Simulation summary

crystal	space group	functional	remark	result	measured
rhombohedral LaOF	R-3m	r²SCAN+rVV10	-	calculated least direct gap 4.75 eV	-
Li₂SeO₄	Fddd	hybrid DFT (HSE06)	-	calculated least direct gap 6.05 eV	-
ordered GaSb₀.₂₅As₀.₇₅	Pmn2₁	hybrid DFT (HSE06)	-	calculated least direct gap 1.12 eV	GaSb0.25As0.75 (alloy, F-43m): band gap = 1.08 eV (film, 300 K, photoemission)
defect chalcopyrite CdAl₂Te₄	I4̄	HSE06+D3	-	calculated least direct gap 2.67 eV; density 5.23 g/cm³; energy above competing phases -25 meV/atom	density = 5.1 g/cm³ (defect chalcopyrite (uncertain))
SrHI	P4/nmm	hybrid DFT (HSE06)	-	calculated least direct gap 4.12 eV	-
NbICl	F-43m	DFT (r2SCAN)	-	calculated least direct gap 1.72 eV	-
CsIn₂F₇	Cmmm	hybrid DFT (HSE06)	-	calculated least direct gap 6.08 eV	-
CsNbB₂O₆	Pmn2₁	r²SCAN+rVV10	-	calculated least direct gap 3.93 eV	-
NaSnN	P6₃mc	hybrid DFT (HSE06)	-	calculated least direct gap 2.25 eV	-
CaSbAsO₆	P312	hybrid DFT (HSE06)	-	calculated least direct gap 5.33 eV	-
Sr₃Sn₄Se₇	C2	hybrid DFT (HSE06)	-	calculated least direct gap 1.16 eV	-
K3Nb3O6(BO3)2	P31m	hybrid DFT (HSE06)	-	calculated least direct gap 3.97 eV	-
Na₂HfO₃	C2/m	hybrid DFT (HSE06)	-	calculated least direct gap 6.29 eV; density 6.10 g/cm³; energy above competing phases -97 meV/atom	-
B2AsP	R3m	hybrid DFT (HSE06)	-	calculated least direct gap 3.76 eV	-
BeGaAsI	I-4m2	HSE06+D3	-	calculated least direct gap 1.75 eV; density 4.90 g/cm³; energy above competing phases 186 meV/atom	-
LiAlS₂	P3m1	DFT (r2SCAN)	-	calculated least direct gap 3.84 eV	-
InAlS₃	I4₁/amd	DFT (r2SCAN)	-	calculated least direct gap 1.77 eV	-
BaTaAsO₅	Pnma	DFT (r2SCAN)	-	calculated least direct gap 2.97 eV	-
ZnSb₂O₄	Pbcn	hybrid DFT (HSE06)	-	calculated least direct gap 3.50 eV	-
BiCuTe₂	P3̄m1	hybrid DFT (HSE06)	-	calculated least direct gap 0.98 eV	-
CaIn₂Se₄	I4̄	HSE06+D3	-	calculated least direct gap 2.68 eV; density 5.14 g/cm³; energy above competing phases 80 meV/atom	-
Ca3SiO4I2	P-1	DFT (r2SCAN)	-	calculated least direct gap 3.38 eV	-
TmS2	P21/c	hybrid DFT (HSE06)	4f levels left out	calculated least direct gap 1.99 eV	-
Li₃ScBr₆	C2	hybrid DFT (HSE06)	-	calculated least direct gap 4.46 eV; density 3.53 g/cm³; energy above competing phases 35 meV/atom	-